When Cs2CdSnTeSe3 (P2_1) is calculated with SevenNet-l3i5 (machine-learned potential), the highest Γ-point phonon frequency of the simulation cell is 207.1 cm-1 and the ΔE vs. Cm order is -3.178 meV atom⁻¹. When CuIn6Sb2 (P-62c) is calculated with PET-OMAD-S (machine-learned potential), the highest Γ-point phonon frequency of the simulation cell is 166.3 cm-1 and the energy relative to the P-62m ordering with 50% unlike pairs is 41.92 meV atom⁻¹.